compound, case, functional, remark, "mean energy over all O sites relative to the most stable form found, charge +1 [eV]", "standard deviation of the energy over all O sites, charge +1 [eV]"
interstitial H in amorphous SnO2, 156-atom sample no. 4, r²SCAN, a learned potential made the glass; not checked against measurements, 1.08, 0.42
H interstitial in amorphous In-Ga-Mg-O (In:Ga:Mg = 1:1:1), model 1 (154 atoms/cell), r²SCAN, a learned potential made the glass; not checked against measurements, 0.86, 0.42